DFT results

compound, case, functional, remark, ZPL energy for electron capture by the +2 charge state [eV], Franck–Condon relaxation energy on electron trapping by the +2 charge state [eV], mean energy of the phonons coupled to electron capture by a center of charge +2 [meV], lower bound to the Huang-Rhys S factor for electron capture at a centre in charge state +2, classical ΔEb for nonradiative electron capture at charge +2 [eV], peak emission energy Eem for electron capture at charge +2 (if radiative) [eV]
sinoite (Si2ON2), Ni_i defect, DD-RSH-CAM, a lower state may be missing; this method missed its lab check on levels, 4.82, 0.82, 88, 9.4, 4.84, 3.99